Calculated properties

Sc₅Fe₂Cu (#69); MS0; electronic density of states near the Fermi level (within about 0.4 eV) 1.096 states/eV per atom
FeCoN2 (P-4m2); rSCAN; electronic density of states near the Fermi level (within about 0.4 eV) 0.601 states/eV per atom